Computed values

r2SCAN with HSE06 band edges predicts that substitutional fluorine on the oxygen site in TiO2-II [Pbcn] (remark: further charges may be stable) has a (+/0) donor level above the valence band of 3.77 eV and a donor ionization energy (+/0) of 0.42 eV.
r2SCAN with HSE06 band edges gives substitutional promethium on the copper site in CuBSe2 [Pna21] a number of unpaired electrons outside 4f shells in charge state +2 of 0.00, a number of unpaired electrons outside 4f shells in charge state +1 of 1, a number of unpaired electrons outside 4f shells in charge state 0 of 0.00, a number of unpaired electrons outside 4f shells in charge state -1 of 1, a number of unpaired electrons outside 4f shells in charge state -2 of 0.00 and a number of unpaired electrons outside 4f shells in charge state -3 of 1.
r2SCAN+U gives a neutral molybdenum monovacancy in MoVO2 [Pc] (Mo-rich) a change in total magnetic moment of 4 Bohr magnetons.
r²SCAN gives a (100) slab of CuAs2O6 [C2/c] (a half-occupied layer of Cu termination above O, from the bulk band edges) an electron affinity χ of 5.5 eV.